r²SCAN gives germanium monohydride (GeH) (I213, no. 199) a net magnetization of 0.0 μB per atom.
r²SCAN predicts that double perovskite Pr2FeCrO6 (remark: 4f moments left out) has a net magnetization of 0.2 μB per atom.
r²SCAN+rVV10 predicts that YZrI6 (P-1, no. 2) has a net magnetization of 0.0 μB per atom.
PBE predicts that K3TaS4 (I-43m, no. 217) has a net magnetization of 0.0 μB per atom.
r²SCAN+rVV10 gives TlPb2SbO4 (Pmm2, no. 25) a net magnetization of 0.0 μB per atom.
PBE gives Hf2Ni7 (C2/m, no. 12) a net magnetization of 0.0 μB per atom.
r²SCAN+rVV10 gives La4Cu2O4S3 (I4/mmm, no. 139) a net magnetization of 0.0 μB per atom.
r²SCAN+rVV10 predicts that CsGdSnS4 (P21, no. 4) has a net magnetization of 0.0 μB per atom.
r²SCAN predicts that Li2B2S5 (Fmm2, no. 42) has a net magnetization of 0.0 μB per atom.
r²SCAN gives pyrochlore Sm2Ru2O7 (remark: 4f moments left out; the magnetic order is undecided) a net magnetization of 0.0 μB per atom.
r²SCAN gives Sc6WGe (Amm2, no. 38) a net magnetization of 0.0 μB per atom.
r²SCAN gives CsNa5S3 (P4/nmm, no. 129) a net magnetization of 0.0 μB per atom.
r²SCAN+rVV10 predicts that Nd3CNCl2 (R3m, no. 160) (remark: 4f moments left out) has a net magnetization of 0.0 μB per atom.
r²SCAN gives cesium tetrafluoroaurate (CsAuF4) (I4/mcm, no. 140) a net magnetization of 0.0 μB per atom.
r²SCAN gives KNa2NbO4 (I-42m, no. 121) a net magnetization of 0.0 μB per atom.
r²SCAN+rVV10 gives TlLuTe2 (R-3m, no. 166) a net magnetization of 0.0 μB per atom.